Simulation summary

- one Mo atom on a free-standing 1H-TaS2 monolayer with a top-bottom S vacancy pair at the closest possible separation: r²SCAN+rVV10 on rev-vdW-DF2 geometries (remark: not checked against measurements; noisy, as this method makes the sheet falsely magnetic) barrier to pass through the sheet from where it lands 2.56 eV